compound & symmetry & system & functional & remark & Hf-177 isotropic HFCC [MHz] & ¹⁷⁷Hf anisotropic hyperfine parameter b (A∥ = a + 2b) [MHz] \\
\hline
HfO2 & No. 29 & v_Hf defect, charge -1, spin 1/2, about C1 symmetry, nucleus: Hf with 7 O at 2.08 to 2.29 Å, 2.97 Å from the atom with the most spin & HSE06 & the state is in doubt; the electron may be partly the host's own; the isotropic part lacks core polarization & 26.3 & 3.82 \\
HfZrO4 & Pc & vacancy of O next to interstitial H, polar orthorhombic phase, Hf and Zr in alternate (001) planes, charge -2, spin 1/2, on the O site with 1 Hf and 2 Zr at a mean 2.11 Å, about C1 symmetry, nucleus: Hf with 7 O at 2.02 to 2.28 Å, 3.39 Å from the atom with the most spin & DD-PBE0 on HSE06 geometries & hardly checked against measurements for such a metal; the isotropic part lacks core polarization & -5.67 & -0.53 \\
HfSiO4 & I41/amd & vacancy of Si, charge -2, spin 1, about C2 symmetry, nucleus: Hf with 8 O at 1.98 to 2.42 Å, 2.13 Å from the atom with the most spin, mean of 2 alike & r²SCAN on HSE06 geometries & this charge is never the stable one; the isotropic part lacks core polarization & -0.61 & 0.69 \\